Calculated properties

| Crystal | Symmetry | Functional | Remark | Result |
|---|---|---|---|---|
| S5 Ti1 | Cmcm | r2SCAN+SOC | The undoped crystal's own electrons and holes change the coefficient by 10 μV/K or more up to 10¹⁹ per cm³ at 300 K, up to 10¹⁹ at 600 K and up to 10²⁰ at 900 K, and the second set's often at heavier doping and lower temperature too. Those values, of which some even have their sign reversed, hang on the gap, and on giving electrons and holes the same relaxation time. r2SCAN usually makes a gap too narrow. HSE06 gives these bands a gap of 0.06 eV | undoped Seebeck coefficient (300 K) -8 μV/K; undoped Seebeck coefficient (600 K) -13 μV/K; undoped Seebeck coefficient (900 K) -8 μV/K |
| Sb2Se3 | Fdd2 | r2SCAN+SOC | The undoped crystal's own electrons and holes change the coefficient by 10 μV/K or more up to 10¹⁸ per cm³ at 300 K, up to 10¹⁹ at 600 K and up to 10²⁰ at 900 K, and the second set's often at heavier doping and lower temperature too. Those values, of which some even have their sign reversed, hang on the gap, and on giving electrons and holes the same relaxation time. r2SCAN usually makes a gap too narrow. HSE06 gives these bands a gap of 0.39 eV | undoped Seebeck coefficient (a, 300 K) -55 μV/K; undoped Seebeck coefficient (a, 600 K) -68 μV/K; undoped Seebeck coefficient (a, 900 K) -99 μV/K; undoped Seebeck coefficient (b, 300 K) -25 μV/K; undoped Seebeck coefficient (b, 600 K) -17 μV/K; undoped Seebeck coefficient (b, 900 K) -25 μV/K |
| Al2 Ca5 P6 | Pbam | HSE06+SOC | - | undoped Seebeck coefficient (a, 600 K) -1066 μV/K; undoped Seebeck coefficient (a, 900 K) -738 μV/K; undoped Seebeck coefficient (b, 600 K) -833 μV/K; undoped Seebeck coefficient (b, 900 K) -625 μV/K; undoped Seebeck coefficient (c, 600 K) 111 μV/K; undoped Seebeck coefficient (c, 900 K) 101 μV/K |
| anti-Ruddlesden-Popper Ca4Sb2O | I4/mmm | r2SCAN+SOC | - | undoped Seebeck coefficient (600 K) -196 μV/K; undoped Seebeck coefficient (900 K) -133 μV/K |
| Bi1 In1 Pd2 Zr2 | I-42d | HSE06+SOC | - | undoped Seebeck coefficient (a, 300 K) -302 μV/K; undoped Seebeck coefficient (a, 600 K) -169 μV/K; undoped Seebeck coefficient (a, 900 K) -132 μV/K; undoped Seebeck coefficient (c, 300 K) -291 μV/K; undoped Seebeck coefficient (c, 600 K) -219 μV/K; undoped Seebeck coefficient (c, 900 K) -179 μV/K |
| Bi1 Cu1 P2 Se6 | R-3 | r2SCAN+SOC | The undoped crystal's own electrons and holes change the coefficient by 10 μV/K or more up to 10¹⁸ per cm³ at 900 K, and the second set's often at heavier doping and lower temperature too. Those values hang on the gap, and on giving electrons and holes the same relaxation time. r2SCAN usually makes a gap too narrow. HSE06 gives these bands a gap of 1.61 eV | undoped Seebeck coefficient (900 K) -275 μV/K |
| chalcopyrite-type BeSiP2 | - | r2SCAN+SOC | - | undoped Seebeck coefficient (a, 900 K) -56 μV/K; undoped Seebeck coefficient (c, 900 K) -70 μV/K |
| O5 Pr2 S2 Ti2 | I4/mmm | r2SCAN+SOC | The undoped crystal's own electrons and holes change the coefficient by 10 μV/K or more up to 10¹⁸ per cm³ at 900 K, and the second set's often at heavier doping and lower temperature too. Those values hang on the gap, and on giving electrons and holes the same relaxation time. r2SCAN usually makes a gap too narrow. In the DFT code and without spin-orbit coupling, HSE06 gives these bands a gap of 2.05 eV | undoped Seebeck coefficient (600 K) 18 μV/K; undoped Seebeck coefficient (900 K) -59 μV/K |